Computed values

| formula | symmetry | case | method | remark | result |
|---|---|---|---|---|---|
| CaCu3Ir4O12 | Im-3 | Ga substituting for Cu, 1 in 6 | optB86b-vdW | - | electronic density of states near the Fermi level (within about 0.4 eV) 0.580 states/eV per atom |
| Mg₄Si₃GeP₂As₆ | P1 | - | HSE | - | density 3.462 g/cm3; mean nearest-neighbor separation 2.371 Å; unit-cell parameter a 6.727 Å; b lattice parameter 6.776 Å; lattice constant c 8.307 Å; avg. distance from Si to its 4 NNs 2.330 Å |
| Sc₄SbS₂ | P2₁/m | - | HSE | - | electronic density of states near the Fermi level (within about 0.4 eV) 0.404 states/eV per atom |
| LiAlSe₂ | I4̄2d | - | HSE | - | reciprocal of the direction-averaged inverse hole effective mass 0.565 m₀ |
| VW₃Rh₈ | C2/m | - | HSE | - | electronic density of states near the Fermi level (within about 0.4 eV) 0.577 states/eV per atom |
| MAX-phase V₂GaC | - | Hf-for-Ga substitution (Hf_Ga), substitution level 1/8 | SG4 | - | electronic density of states near the Fermi level (within about 0.4 eV) 0.602 states/eV per atom |
| Ga₄NAs₃ | Amm2 | neutral missing N atom (V_N), vs. pure elements, 32 atoms/cell | GGA-PBEsol | - | formation enthalpy 1.2 eV |
| Cu3VS2Te2 | Cmm2 | neutral Cu vacancy (site 1 of 2), 32-atom cell, from the pure elements | GGA-PBEsol | - | formation enthalpy 1.0 eV |
| ZrPd₂Au | I4/mmm | (100) facet, 4.0 Å thin film | SCAN+rVV10 | doubtful: it includes the strain energy of another functional's geometry | surface energy σ 2.2 J/m2 |
| Rh₂Ni₂AsP | P4mm | Ir-for-Rh substitution (Ir_Rh) (next to 1 P), substitution level 1/8 | SCAN | - | electronic density of states near the Fermi level (within about 0.4 eV) 0.209 states/eV per atom |
| zinc-blende CdS | - | Te-for-Cd substitution (Te_Cd), substitution level 1/16 | r²SCAN | - | energy of substitution 3.1 eV |
| Sc4TiAs5 | I4/m | (110) surface, 11.9 Å film | GGA-PBEsol | - | work function Φ 3.9 eV |
| V₃S₄ | P6₃/m | - | GGA-PBEsol | - | electronic density of states near the Fermi level (within about 0.4 eV) 0.569 states/eV per atom |
| W4Rh5Zn | P4/mmm | (101) surface, 5.4 Å film | HSEsol | doubtful: it includes the strain energy of another functional's geometry | surface energy σ 3.3 J/m2 |
| Ba2YS3 | - | (010) film, about 13 Å thick (on the ordered crystal's own axes), with Te for the outermost S | GGA-PBEsol | - | calculated band gap 0.0 eV |
| Ti2Ga3 | P4/m | - | HSE | - | calculated band gap 0.0 eV |
| La₂Ir₃CuAl₄ | C222 | neutral Cu antisite on the Al site (Cu_Al) (site 1 of 3), vs. pure elements, 30 atoms/cell | rev-vdW-DF2 | doubtful: it includes the strain energy of another functional's geometry | formation enthalpy 1.2 eV |
| Cr₂Co | I4/mmm | - | HSE | - | electronic density of states near the Fermi level (within about 0.4 eV) 0.471 states/eV per atom |
| CeTiGe | I4/mmm | (001) facet, 7.9 Å thin film | GAM | - | electronic density of states near the Fermi level (within about 0.2 eV) 3.353 states/eV per atom; spin polarization P close to the Fermi level 53.23 %; largest single-site spin moment (m_max) 1.242 μB |
| Y₃AuZn₂Ga₃ | P6̄2m | - | GGA-PBEsol | - | formation energy -0.6 eV atom⁻¹ |
| ScMo₅ | Cmmm | - | MACE-MPA-0 (machine-learned potential) | without LO-TO splitting | ω_max(Γ) 276 cm⁻¹ |
| Fe2TeSeS2 | Pm | - | PET-OMat-S (machine-learned potential) | - | volume 17 Å3/atom |
| Co₃Ag₂Al | C2/m | (100) facet, 4.1 Å thin film | r²SCAN | - | net magnetization 0.9 μB/atom |
| SnAu | Pm3̄m | (110) facet, 14.8 Å thin film | HSE | - | work function Φ 4.4 eV |
| HfZrAs2S2 | Imm2 | - | r²SCAN | - | electronic density of states near the Fermi level (within about 0.2 eV) 0.172 states/eV per atom |
| Ca₂MnSnSe₄ | P2/m | - | LMBJ | - | largest single-site spin moment (m_max) 4.349 μB |
| Ta2NbWS8 | Pmm2 | Br substituting for S (site 4 of 4), 1 in 32 | HSE06+D3(BJ) | doubtful: it includes the strain energy of another functional's geometry | energy of substitution -0.1 eV |
| TiSnPt₂Se₈ | P3m1 | neutral missing Se atom (V_Se) (site 1 of 8), 36-site supercell | r²SCAN+D3(BJ) | - | electronic density of states near the Fermi level (within about 0.4 eV) 0.280 states/eV per atom |
| Pb5SSe2Te2 | Immm | (010) surface, 9.3 Å film | GGA-PBEsol | - | EA 3.9 eV |
| Co₄Cu | I4/m | (100) facet, 8.2 Å thin film | PBEsol+DMFT | - | largest long-lived d-shell local moment in the paramagnetic state 1.615 μB; largest instantaneous d-electron local moment 1.879 μB; quasiparticle mass enhancement 3.615 |
| V₄SnC₂Se | P6̄m2 | P-for-C substitution (P_C), substitution level 1/8 | vdW-DF-C09 | doubtful: it includes the strain energy of another functional's geometry | energy of substitution 0.6 eV |
| Y₂GaSi₂ | P4/mbm | neutral missing Ga atom (V_Ga), 30-site supercell | r²SCAN | - | average nearest-neighbor outward relaxation at the defect site 0.002 Å; maximum change in position of a host atom 0.149 Å |